Calculated properties

Crystal & Symmetry & System & Functional & Remark & Result \\
\hline
KBi2NbSe6 & C2/m & - & mBEEF & - & computed smallest direct gap 0.301 eV \\
Fe3PtNi4 & Pmmm & - & EAM (force field) & - & shear modulus (Hill average) 57.16 GPa; Young's modulus (Hill average) 153.7 GPa; Poisson's ratio (Hill average) 0.344; longitudinal speed of sound in a polycrystal 4.686 km/s; transverse speed of sound in a polycrystal 2.285 km/s; elastic Debye temperature 340.3 K \\
LaIrFeB2 & I-4m2 & - & r2SCAN+rVV10 & - & volume 15 Å³ per atom \\
Ba3SrCu4O8 & Cm & (010) plane strained biaxially by +2% & sX-LDA & - & computed band gap 0.0 eV \\
Ni5AlSe2 & I4/mmm & - & rev-vdW-DF2 & - & density of states within about 0.2 eV of the Fermi level 0.569 states/eV per atom \\
XeC2O4F2 & C2/m & external pressure of 3 GPa & HSE06+D3(BJ) & - & computed smallest direct gap 4.656 eV \\
Zr2In & Cmcm & - & PBEsol & - & formation energy -0.3 eV per atom \\
TiNb3Co8Al4 & Pm-3m & - & r²SCAN & - & magnetic moment 0.4 μB per atom \\
WC-type zirconium monotelluride & - & +2.4% strain along [11-20], no Poisson relaxation & PBEsol & - & density of states within about 0.2 eV of the Fermi level 0.163 states/eV per atom; mean Fermi velocity 2.877 10⁵ m/s; energy relative to the unstrained cell 5.551 meV/atom; uniaxial stress, positive in tension 3.164 GPa \\
SnTaO3 & C2 & +1.6% biaxial strain in the (100) plane, other dimensions held & PBEsol & - & energy relative to the unstrained cell 2.857 meV/atom; mean in-plane stress, positive in tension 2.216 GPa \\
thortveitite-type zinc pyrovanadate & - & (001) plane strained biaxially by -1.5% & PBEsol+DMFT & - & largest lasting moment of a d shell in the paramagnet 0.042 μB; largest instantaneous moment of a d shell 1.467 μB \\
AlBrI2 & P-1 & - & r2SCAN+D3(BJ) & - & volume 39 Å³ per atom \\
Fe3Pt12Al & P4/mmm & +0.75% biaxial strain in the (001) plane & r²SCAN & - & magnetic moment 0.3 μB per atom \\
C10H10Cl2CdN6O2 & P-1 & - & r2SCAN+D3(BJ)-ATM & doubtful & hole mass (harmonic mean over directions) 2.227 m_e \\
CmPd3 & Pm-3m & under uniaxial strain of -1.5% in the [110] direction & PBEsol & - & magnetic moment 0.0 μB per atom \\
carbon diselenide & P4_2/mnm & - & HSE06+D3 & - & volume 35 Å³ per atom \\